{"formula": "hydroxyl-covered m-HfO2(-111) with terminal OH at 2.3/nm², bridging OH at 2.3/nm² and H2O at 2.3/nm²", "case": "C atom (in C4H10AlO; bonded to 3 H and C; one of 2 alike) of the adsorbed product of the step O-H* + AlMe2(OiPr) → O-AlMe(OiPr)* + CH4, 0.76 nm⁻² coverage", "xc": "r2SCAN+rVV10", "remark": "the product may have lower forms", "bond length d(C-H) [Å]": 1.09, "C-C bond distance [Å]": 1.52, "perpendicular height above the outermost heavy atom of the adsorbate-free substrate [Å]": 1.6}
{"formula": "amorphous Al2O3 surface at a coverage of 7.2 F atoms per nm²", "case": "C atom (bonded to 3 H and C) of intact adsorbed Pt(MeCp)Me3, 0.90 nm⁻² coverage", "xc": "r2SCAN+rVV10", "remark": "one small patch, and a learned potential made the glass; the surface is metastable, as it has a lower form", "bond length d(C-H) [Å]": 1.09, "C-C bond distance [Å]": 1.49, "perpendicular height above the outermost heavy atom of the adsorbate-free substrate [Å]": 0.9}
{"formula": "amorphous SiO2 surface at a coverage of 4.1 F atoms per nm²", "case": "C atom (bonded to 3 H and C) of intact adsorbed BuPO3H2, 0.69 nm⁻² coverage", "xc": "r2SCAN+rVV10", "remark": "one small patch, and a learned potential made the glass; the surface is metastable, as it has a lower form", "bond length d(C-H) [Å]": 1.09, "C-C bond distance [Å]": 1.52, "perpendicular height above the outermost heavy atom of the adsorbate-free substrate [Å]": 0.8}
{"formula": "clean TiN(100) slab", "case": "C atom (in C2H5; bonded to 2 H and C, and to Ti of the surface) of the adsorbed product of the step ZnEt2 → ZnEt* + Et*, 0.86 nm⁻² coverage", "xc": "r2SCAN+rVV10", "remark": "the product may have lower forms", "bond length d(C-H) [Å]": 1.10, "C-C bond distance [Å]": 1.52, "C(adsorbate)-Ti(surface) bond distance [Å]": 2.17, "perpendicular height above the outermost heavy atom of the adsorbate-free substrate [Å]": 2.3}
{"formula": "clean (010) face of orthorhombic NiSi (Pnma, shortest axis b)", "case": "C atom (bonded to H and 2 C; one of 2 alike) of adsorbed MgCp2 (with a ligand detached from its metal), 0.89 nm⁻² coverage", "xc": "r2SCAN+rVV10", "remark": "the thin slab distorts; the surface is metastable, as it has a lower form; partly dissociated, with a bond stretched by over 18%; at best metastable, as a reacted form is lower", "bond length d(C-H) [Å]": 1.08, "length of the shortest carbon–carbon bond [Å]": 1.37, "d_max(C–C) [Å]": 1.44, "perpendicular height above the outermost heavy atom of the adsorbate-free substrate [Å]": 3.2}
{"formula": "bare (0001) face of beta-Si3N4", "case": "C atom (bonded to H and 3 F) of intact adsorbed CHF3, 0.67 nm⁻² coverage", "xc": "r2SCAN+rVV10", "remark": "the surface is metastable, as it has a lower form; at best metastable, as a reacted form is lower", "bond length d(C-H) [Å]": 1.09, "C-F bond length (min) [Å]": 1.29, "largest bonded C–F distance [Å]": 1.57, "perpendicular height above the outermost heavy atom of the adsorbate-free substrate [Å]": 1.8}